Q: What does r2SCAN+rVV10 give for a Cl atom (in CH3AlCl; bonded to Al; accepting an H bond from O) of reacted AlMe2Cl (split into CH3AlCl (on O) and CH3 (on Si)) on dried amorphous SiO2, with strained, exposed Si and 1.4 free OH per nm² (coverage 0.69 per nm²) (remark: one small patch, and a learned potential made the glass; the surface is metastable, as it has a lower form; other products may be lower)?
A: The bond length Cl-Al is 2.10 Å, the hydrogen-bond length from H to its acceptor (accepted from O) is 2.42 Å and the height above the adsorbate-free surface's top heavy atom is 0.3 Å.

Task: estimate the r2SCAN+rVV10 result for a Cl atom (bonded to Al of the surface) of the adsorbed product of the step HfCl4 → HfCl3* + Cl* on clean α-Al2O3(0001) surface (surface coverage 0.73 nm⁻²) (remark: the product may have lower forms).
Answer: bond length Cl-Al (to the surface) 2.12 Å and height above the adsorbate-free surface's top heavy atom 2.7 Å